Calculations on Fe$_{2}$CoNi intermetallic in P4/mmm with DFT-PBEsol yield a volume of 11.0 Å³ per atom. Calculations on RuFe2Pd in P4/mmm (at 6 GPa) with DFT-PBEsol (remark: doubtful) yield a volume of 12.6 Å³ per atom. Calculations on SrAl2HfO6 in R32 (at 1.5 GPa) with DFT (r2SCAN) yield a volume of 10.1 Å³ per atom. With SevenNet-l3i5 (machine-learned potential), we obtain for the bismuth nickel oxide BiNiO$_{3}$ in R3c (+3% biaxial strain in the (11-20) plane) a volume of 13.2 Å³ per atom.